Computed values

Task: estimate the rev-vdW-DF2 result for tantalum disulphide (space group R-3m, #166) (P = 2 GPa).
Answer: density of states within about 0.2 eV of the Fermi level 0.486 states/eV per atom and mean Fermi velocity 5.375 10⁵ m/s

Task: estimate the LDA result for Mg3YTe4 (space group Cmmm, #65).
Answer: density of states within about 0.2 eV of the Fermi level 0.366 states/eV per atom